Task: estimate the DFT-LDA result for a cobalt-for-manganese substitution in Cu2InMnSe4 (space group I-42m) (1 in every 4 substituted).
Answer: DOS within ~0.4 eV of E_F 0.438 states/eV per atom, spin polarisation near the Fermi level 33.82 %, total spin moment per cell 14.85 μB and highest spin moment of any atom 4.189 μB

Task: estimate the DFT (PBEsol) result for SrCa3Ir2Rh6 (space group R3m).
Answer: DOS within ~0.4 eV of E_F 1.040 states/eV per atom and energy of mixing ΔE_mix (reference states: Ca2IrRh3 and Sr2IrRh3, both in space group R-3m) 3.683 meV/atom

Q: What does DFT-LDA give for a nickel-for-copper substitution (site 2 of 3) in AgCu (space group R-3m) (dopant: Ni, 20%)?
A: The DOS within ~0.4 eV of E_F is 0.459 states/eV per atom, the spin polarisation near the Fermi level is -9.12 %, the total spin moment per cell is 0.163 μB and the highest spin moment of any atom is 0.169 μB.

Q: What does DFT (PBEsol) give for a tantalum-for-tin substitution in Cr3Si-type Mo3Sn (1 in every 8 substituted)?
A: The DOS within ~0.4 eV of E_F is 0.613 states/eV per atom.